Q: What does LAK with a full core hole on r2SCAN geometries give for an O atom (neighbours Ga at 1.81 Å (which has 4 O), In at 2.05 Å (6 O), In at 2.08 Å (6 O); 3.52 Å from the defect) at an O vacancy (charge +2; the missing O was bonded to 2 In and 1 Ga; nearest metals Ga at 1.9 Å, In at 2.5 Å, In at 2.8 Å, In at 3.2 Å and In at 3.6 Å) in amorphous oxide of In and Ga in the atomic ratio 2:1 (1 eV broadening, energy scale calibrated to ZnO's measured peak) (remark: not checked against measurements; a learned potential made the glass; includes a lasting rearrangement of the glass)?
A: The oxygen K-edge photoabsorption cross section at peak 1 of 2 is 0.93 Mb and the O K-edge XAS peak cross-section (peak 2 of 2) is 0.84 Mb.

Task: estimate the r2SCAN ΔSCF result for an O atom (of a hydroxyl; neighbours Ga at 2.00 Å (which has 3 O), Zn at 2.07 Å (5 O), Zn at 2.23 Å (4 O); H at 0.986 Å; 0.99 Å from the defect) at interstitial H (charge -1; as a hydroxyl; nearest metals Zn at 2.4 Å, Ga at 2.4 Å, Ga at 2.4 Å, Zn at 2.5 Å and Ga at 2.6 Å) in amorphous oxide of Ga and Zn in the atomic ratio 2:1 (remark: a learned potential made the glass; metals trap two of the electrons; includes a lasting rearrangement of the glass; without the cell's charged background, about 0.2 eV higher per unit of positive charge).
Answer: E_B(O 1s) − ⟨E_B(O 1s, defect-free film)⟩ 0.65 eV

Task: estimate the optB88-vdW//rev-vdW-DF2 result for the reaction AlH(N(CH3)2)2* → Al(N(CH3)2)2* + H* on Al-terminated NiAl(100) (remark: the same calculation in rev-vdW-DF2 missed its lab check).
Answer: activation energy from the adsorbed reactant 0.60 eV and apparent activation energy relative to the gas-phase reactant -2.93 eV

Q: What does r2SCAN-D4//ωB97X-D3(BJ) give for the gas-phase ligand exchange Ru(CH2CHCH2)2(cod) + Si2H6 → RuH(CH2CHCH2)(cod) + CH2CHCH2SiH2SiH3 (cod: 1,5-cyclooctadiene) (remark: not checked against measurements)?
A: The H(products) − H(reactants) at 298 K is 66.6 kJ/mol.

Task: estimate the r2SCAN ΔSCF result for an O atom (neighbours Zn at 1.91 Å (which has 4 O), In at 2.08 Å (5 O), Zn at 2.21 Å (4 O), In at 2.25 Å (6 O); 2.56 Å from the defect) at an O vacancy holding one H (charge -1; as H on metal; the missing O was bonded to 3 In and 1 Zn; nearest metals In at 1.6 Å, In at 2.0 Å, Zn at 2.1 Å, In at 2.7 Å and In at 3.4 Å) in amorphous In-Ga-Zn oxide (In:Ga:Zn = 5:1:3) (remark: not checked against measurements; a learned potential made the glass; it may ionize in a larger cell; metals trap two of the electrons, and in HSE06 such forms are almost never as stable as charge +1; without the cell's charged background, about 0.2 eV higher per unit of positive charge).
Answer: E_B(O 1s) − ⟨E_B(O 1s, defect-free film)⟩ -0.25 eV

Q: What does r2SCAN+rVV10 give for the reaction Bi (second layer) + Ge (top layer) → Bi (top layer) + Ge (second layer) (direct exchange between the top two layers; the two bonded atoms swap places directly, with no adatom or vacancy to help) on clean (001) surface of germanium with 2×1 periodicity (2.56 nm² cell) (remark: its electronic state is in doubt)?
A: The ZPE correction to the barrier is -0.02 eV.

Q: What does RPBE//rev-vdW-DF2 give for bond cleavage in N2O* to yield N2* and O* on Rh(111) with an acetylacetonate adlayer of 1.9 ligands nm⁻² (1.57 nm² cell, acac: acetylacetonate)?
A: The activation barrier for the back reaction starting from separately adsorbed products is 2.63 eV and the apparent activation energy relative to the gas-phase reactant is 0.52 eV.

Q: What does PBE0-D3(BJ)/SMD//B3LYP-D4 give for the aqueous HF2⁻ etch step that breaks the In-N bond of [In(OH)3-NH2]⁻ (model cluster for InN in caustic solution) (3 further explicit waters, etchant at 1 mol/L, a path on which the metal first binds the new group) (remark: this method missed its lab check; continuum solvation is poor at so high a charge; includes the metal's uptake of water; the metal may hold too few waters)?
A: The ΔG for forming the first intermediate, with the bond unbroken and a new non-water ligand on the metal, from the separate reactants at 25 °C is -64.9 kJ/mol.